DFT results

formula & space group & case & functional & remark & result \\
\hline
NaTl-type lithium aluminide & - & -1% biaxial strain in the (111) plane & r2SCAN meta-GGA & - & density of states within about 0.2 eV of the Fermi level 0.132 states/eV per atom; energy relative to the unstrained cell 1.368 meV/atom; mean in-plane stress, positive in tension -1.412 GPa \\
NbRhCoAg & Pmmm, no. 47 & - & DFT (PBEsol) & - & density of states within about 0.2 eV of the Fermi level 0.248 states/eV per atom; mean Fermi velocity 3.768 10⁵ m/s \\
HfTiGe2Si2 & C2, no. 5 & -1.2% biaxial strain in the (001) plane & DFT (PBEsol) & - & density of states within about 0.2 eV of the Fermi level 0.337 states/eV per atom; energy relative to the unstrained cell 4.666 meV/atom; mean in-plane stress, positive in tension -3.947 GPa \\
Heusler MnNi2Sn & - & +2% uniaxial strain along [110] & revPBE & - & density of states within about 0.2 eV of the Fermi level 0.644 states/eV per atom; mean Fermi velocity 4.401 10⁵ m/s; spin polarisation near the Fermi level -27.44 %; largest spin moment on one atom 3.409 μB \\
Ti2W2Cu & Cm & -1% uniaxial strain along [010] & DFT-LDA & - & density of states within about 0.2 eV of the Fermi level 1.036 states/eV per atom \\
HfCoB & P-62m, no. 189 & - & r2SCAN meta-GGA & - & density of states within about 0.2 eV of the Fermi level 0.276 states/eV per atom \\
Cu4SeTe3 & P4mm & - & PBE+D3(BJ) & - & density of states within about 0.2 eV of the Fermi level 0.548 states/eV per atom \\
SrVO2Se & P4/mmm & - & revPBE & - & density of states within about 0.2 eV of the Fermi level 0.454 states/eV per atom \\
Cu7In3 & C2, no. 5 & - & PW91+SOC & - & density of states within about 0.2 eV of the Fermi level 0.264 states/eV per atom \\
D022 tantalum trialuminide & - & +2% uniaxial strain along [110], other dimensions held & r2SCAN meta-GGA & - & density of states within about 0.2 eV of the Fermi level 0.137 states/eV per atom; energy relative to the unstrained cell 6.164 meV/atom; uniaxial stress, positive in tension 6.104 GPa \\
TaVMoC2 & R3m, no. 160 & - & DFT (PBE) & - & density of states within about 0.2 eV of the Fermi level 0.657 states/eV per atom \\
CoAgZn2 & P4/mmm, no. 123 & -0.5% biaxial strain in the (001) plane & DFT (PBE) & doubtful & density of states within about 0.2 eV of the Fermi level 0.544 states/eV per atom \\
ordered W0.5Mo0.5O3 & P4/mmm, no. 123 & - & AM05 & doubtful & density of states within about 0.2 eV of the Fermi level 0.122 states/eV per atom \\
Fe5Pt3Ni2 & P4/mmm, no. 123 & at 2.5 GPa & DFT (PBEsol) & - & density of states within about 0.2 eV of the Fermi level 0.702 states/eV per atom; spin polarisation near the Fermi level -43.53 %; largest spin moment on one atom 2.746 μB \\
MnFe4 & Fmmm, no. 69 & - & DFT (PBEsol) & - & density of states within about 0.2 eV of the Fermi level 1.043 states/eV per atom; spin polarisation near the Fermi level 42.91 %; largest spin moment on one atom 2.165 μB \\
Pt3NiGe2Si2 & Pm, no. 6 & +0.8% biaxial strain in the (010) plane & DFT (PBE) & - & density of states within about 0.2 eV of the Fermi level 0.305 states/eV per atom; energy relative to the unstrained cell 1.076 meV/atom; mean in-plane stress, positive in tension 1.402 GPa \\
ZnCu2 & I4/mmm, no. 139 & on the lattice of MgCu2 & DFT (PBE) & - & density of states within about 0.2 eV of the Fermi level 0.310 states/eV per atom \\
TaSi4C5 & R3m, no. 160 & - & DFT (PBEsol) & - & density of states within about 0.2 eV of the Fermi level 0.243 states/eV per atom \\
cubic lanthanum titanium trioxide & Pm-3m, no. 221 & - & r2SCAN meta-GGA & - & density of states within about 0.2 eV of the Fermi level 0.409 states/eV per atom \\
TaMoRuCo & Pmmm, no. 47 & - & TPSS & - & density of states within about 0.2 eV of the Fermi level 1.010 states/eV per atom; mean Fermi velocity 4.568 10⁵ m/s \\
TaSnSe4 & P-3m1, no. 164 & - & DFT-LDA & - & density of states within about 0.2 eV of the Fermi level 0.347 states/eV per atom \\
vanadium nitride & Fm-3m, no. 225 & - & DFT (PBE) & - & density of states within about 0.2 eV of the Fermi level 0.859 states/eV per atom; mean Fermi velocity 4.234 10⁵ m/s \\
ordered PdSe0.5Te0.5 & - & ultrathin sheet, on the lattice of Ni2SeTe & r2SCAN meta-GGA & - & density of states within about 0.2 eV of the Fermi level 0.624 states/eV per atom \\
TiPbSe2Te2 & - & sheet & MS2 & - & density of states within about 0.2 eV of the Fermi level 0.495 states/eV per atom \\